HSE06 on r2SCAN geometries predicts that a Zn atom (bonded to 4 O; 2.48 Å from the defect) at interstitial H (charge +1; as a hydroxyl; nearest metals Zn at 2.5 Å, In at 2.5 Å, Ga at 2.6 Å, Zn at 2.7 Å and Zn at 3.0 Å) in amorphous In-Ga-Zn oxide (In:Ga:Zn = 5:1:6) (remark: such values missed their lab check; a learned potential made the glass; includes a lasting rearrangement of the glass) has a QCC C_Q for Zn-67 of 24.5 MHz.
HSE06 on r2SCAN geometries predicts that a Zn atom (bonded to 4 O; 3.97 Å from the defect) at interstitial H (charge -1; as H on metal; nearest metals Zn at 1.7 Å, In at 1.9 Å, Zn at 2.9 Å, In at 2.9 Å and In at 3.4 Å) in reduced-density amorphous InGaZnO4 (ρ = 5.53 g cm⁻³) (remark: such values missed their lab check; a learned potential made the glass; usually not the lowest form at this charge) has a QCC C_Q for Zn-67 of -22.8 MHz.
HSE06 on r2SCAN geometries predicts that a Zn atom (bonded to 4 O at 1.92 to 2.04 Å) in amorphous oxide of In and Zn in the atomic ratio 1:3 (defect-free, melt-quenched sample 3) (remark: such values missed their lab check; a learned potential made the glass) has a QCC C_Q for Zn-67 of 25.5 MHz.
LAK on r2SCAN geometries gives a Zn atom (bonded to 4 O at 1.94 to 2.02 Å) in amorphous In-Ga-Zn oxide (In:Ga:Zn = 1:1:4) (defect-free, quenched sample 1) (remark: such values missed their lab check; a learned potential made the glass) a QCC C_Q for Zn-67 of 23.6 MHz.
HSE06 on r2SCAN geometries gives a Zn atom (bonded to 5 O; 2.28 Å from the defect) at an O vacancy holding one H (charge -1; as H on metal; the missing O was bonded to 2 In, 1 Ga and 1 Zn; nearest metals In at 2.0 Å, In at 2.2 Å, Ga at 2.2 Å, Zn at 2.3 Å and Ga at 3.5 Å) in amorphous In-Ga-Zn oxide (In:Ga:Zn = 1:3:2) (remark: such values missed their lab check; a learned potential made the glass; metals trap two of the electrons, and in HSE06 such forms are almost never as stable as charge +1; the sign means little, as η is near 1) a QCC C_Q for Zn-67 of -8.5 MHz.
HSE06 on r2SCAN geometries predicts that a Zn atom (bonded to 4 O; 3.45 Å from the defect) at an O vacancy holding one H (charge -1; as H on metal; the missing O was bonded to 1 Ga and 3 Zn; nearest metals Ga at 1.8 Å, Zn at 1.9 Å, Zn at 2.2 Å, Zn at 2.6 Å and Zn at 3.3 Å) in amorphous mixed oxide of indium, gallium and zinc in the atomic proportions 1:3:6 (remark: such values missed their lab check; a learned potential made the glass; metals trap two of the electrons, and in HSE06 such forms are almost never as stable as charge +1) has a QCC C_Q for Zn-67 of 48.2 MHz.
LAK on r2SCAN geometries gives a Zn atom (neighbours O at 1.94, 2.06 and 2.12 Å; H at 1.54 Å; nearest metal Zn at 2.95 Å; 1.54 Å from the defect) at interstitial H (charge -1; as H on metal; nearest metals Zn at 1.5 Å, Zn at 1.9 Å, Zn at 2.3 Å, In at 2.7 Å and Zn at 3.3 Å) in amorphous mixed oxide of indium, gallium and zinc in the atomic proportions 2:1:2 (remark: such values missed their lab check; a learned potential made the glass; usually not the lowest form at this charge; includes a lasting rearrangement of the glass) a QCC C_Q for Zn-67 of -38.1 MHz and an asymmetry parameter of the nuclear quadrupole interaction of 0.55.
HSE06 on r2SCAN geometries gives a Zn atom (bonded to 3 O; 2.95 Å from the defect) at interstitial H (charge +1; as a hydroxyl; nearest metals Zn at 2.4 Å, Zn at 2.6 Å, Zn at 2.9 Å, In at 2.9 Å and In at 3.4 Å) in amorphous mixed oxide of indium, gallium and zinc in the atomic proportions 1:1:2 (remark: such values missed their lab check; a learned potential made the glass) a QCC C_Q for Zn-67 of 52.8 MHz.
r2SCAN with semicore states gives a Zn atom (bonded to 3 O at 1.84 to 1.92 Å) in amorphous oxide of Ga and Zn in the atomic ratio 1:5 (defect-free, melt-quenched sample 2) (remark: such values missed their lab check; a learned potential made the glass) a QCC C_Q for Zn-67 of 53.8 MHz.
DFT-r2SCAN gives a Zn atom (bonded to 5 O at 1.97 to 2.15 Å) in amorphous In-Ga-Zn oxide (In:Ga:Zn = 3:1:2) (defect-free, quenched sample 7) (remark: such values missed their lab check; a learned potential made the glass) a QCC C_Q for Zn-67 of -16.0 MHz and an asymmetry parameter of the nuclear quadrupole interaction of 0.56.
r2SCAN with semicore states predicts that a Zn atom (bonded to 4 O at 1.92 to 2.03 Å) (the higher in coupling of 2 such) in amorphous oxide of In and Zn in the atomic ratio 1:1 (defect-free, melt-quenched sample 3) (remark: such values missed their lab check; a learned potential made the glass) has a QCC C_Q for Zn-67 of 20.5 MHz.
DFT-r2SCAN gives a Zn atom (bonded to 4 O; 3.85 Å from the defect) at an O vacancy holding two H (charge +2; as one H on metal and a hydroxyl; the missing O was bonded to 3 In and 1 Ga; nearest metals Ga at 1.8 Å, In at 2.3 Å, In at 2.3 Å, In at 2.3 Å and In at 3.5 Å) in amorphous mixed oxide of indium, gallium and zinc in the atomic proportions 5:1:3 (remark: such values missed their lab check; a learned potential made the glass) a QCC C_Q for Zn-67 of 26.2 MHz and an asymmetry parameter of the nuclear quadrupole interaction of 0.86.
LAK on r2SCAN geometries predicts that a Zn atom (bonded to 5 O; 3.29 Å from the defect) at interstitial H (charge +1; as a hydroxyl; nearest metals Zn at 2.5 Å, Zn at 2.6 Å, In at 2.6 Å, In at 2.6 Å and Zn at 2.8 Å) in amorphous In-Zn oxide (In:Zn = 1:2) (remark: such values missed their lab check; a learned potential made the glass) has a QCC C_Q for Zn-67 of -18.0 MHz.
HSE06 on r2SCAN geometries gives a Zn atom (bonded to 4 O; 2.12 Å from the defect) at an O vacancy (charge +2; the missing O was bonded to 1 Ga and 2 Zn; nearest metals Ga at 1.8 Å, Zn at 2.1 Å, Zn at 2.2 Å, Ga at 3.2 Å and Zn at 3.5 Å) in amorphous oxide of Ga and Zn in the atomic ratio 1:1 (remark: such values missed their lab check; a learned potential made the glass; the sign means little, as η is near 1) a QCC C_Q for Zn-67 of -20.1 MHz.
LAK on r2SCAN geometries gives a Zn atom (bonded to 3 O; to 4 O without the defect; 3.56 Å from the defect) at an O vacancy holding one H (charge -1; as H on metal; the missing O was bonded to 4 Zn; nearest metals Zn at 1.8 Å, Zn at 1.9 Å, Zn at 2.1 Å, Zn at 2.7 Å and Zn at 3.1 Å) in amorphous oxide of In and Zn in the atomic ratio 1:5 (remark: such values missed their lab check; a learned potential made the glass; it may ionize in a larger cell; metals trap two of the electrons, and in HSE06 such forms are almost never as stable as charge +1) a QCC C_Q for Zn-67 of 44.4 MHz.
DFT-r2SCAN gives a Zn atom (bonded to 4 O; 3.27 Å from the defect) at an O vacancy holding one H (charge -1; as H on metal; the missing O was bonded to 4 Zn; nearest metals Zn at 1.6 Å, Zn at 1.8 Å, Zn at 1.9 Å, Zn at 2.1 Å and Zn at 2.9 Å) in amorphous oxide of Ga and Zn in the atomic ratio 1:2 (remark: such values missed their lab check; a learned potential made the glass; it may ionize in a larger cell; metals trap two of the electrons, and in HSE06 such forms are almost never as stable as charge +1) a QCC C_Q for Zn-67 of -8.0 MHz and an asymmetry parameter of the nuclear quadrupole interaction of 0.67.